First-principles data

rhombohedral YLuPBi (space group R3m) | WC | density of states N(E) averaged over approximately EF ± 0.2 eV: 0.278 states/eV per atom | avg. Fermi velocity vF: 5.766 10⁵ m/s